- Mn₅Ge₃ (P6₃/mcm): DFT (r2SCAN) density 7.28 g/cm³, energy above competing phases -31 meV/atom, cohesive energy 3.66 eV/atom, states at Fermi level 0.41 per eV per atom
- AsPSe₃ (P2₁/c): r²SCAN+D4 density 4.33 g/cm³, energy above competing phases 2 meV/atom
- Ca15Zn4BeO20 (P1): r²SCANh density 3.82 g/cm³, energy above competing phases 96 meV/atom
- GdAl₂₃GeSi₅O₄₈ (Pm): DFT (r2SCAN) density 3.88 g/cm³, energy above competing phases 76 meV/atom, cohesive energy 6.35 eV/atom
- LuYAl₂O₆ (Pmn2₁): DFT (r2SCAN) density 6.84 g/cm³, energy above competing phases 10 meV/atom, cohesive energy 6.89 eV/atom
- Y₁₆Ni₁₅ThO₅₆ (R3̄m): r²SCAN+U density 5.88 g/cm³, energy above competing phases 95 meV/atom
- ordered Hf₀.₅Ti₀.₅O₂ (C2): DFT (r2SCAN) density 6.31 g/cm³, energy above competing phases 37 meV/atom, cohesive energy 7.26 eV/atom [experiment: Hf0.5Ti0.5O2 (Pbcn): density 7.21 g/cm³]
- SrLa₂O₄ (Fd3̄m): DFT (r2SCAN) density 5.19 g/cm³, energy above competing phases 72 meV/atom, cohesive energy 6.41 eV/atom
- Gd3Cu2Al3O12 (Ia-3d): r²SCAN+U density 6.34 g/cm³, energy above competing phases 79 meV/atom
- Li₂ZnF₄ (R3̄): DFT (r2SCAN) density 2.87 g/cm³, energy above competing phases 66 meV/atom, cohesive energy 4.02 eV/atom
- Ba₁₅LaAcSn₁₅O₄₈ (R3m): B3LYP density 6.95 g/cm³, energy above competing phases 35 meV/atom
- ScVC₂ (P6₃/mmc): DFT (r2SCAN) density 4.70 g/cm³, cohesive energy 6.63 eV/atom, states at Fermi level 0.325 per eV per atom
- RbHf₆N₈ (P2/m): DFT (r2SCAN) density 9.46 g/cm³, energy above competing phases 37 meV/atom, cohesive energy 6.87 eV/atom, states at Fermi level 0.17 per eV per atom
- PbSeO4 (I41/a): DFT (r2SCAN) density 6.75 g/cm³, energy above competing phases 11 meV/atom, cohesive energy 3.82 eV/atom [experiment: PbSeO4 (P21/c): density 6.37 g/cm³ (293 K)]
- Ca₄Ni₃O₈(O₂)₂ (P1̄): r²SCAN+U+rVV10 density 3.90 g/cm³, energy above competing phases 77 meV/atom
- orthorhombic Lu₂Mo₃O₁₂: DFT (r2SCAN) density 4.07 g/cm³, energy above competing phases -17 meV/atom, cohesive energy 6.21 eV/atom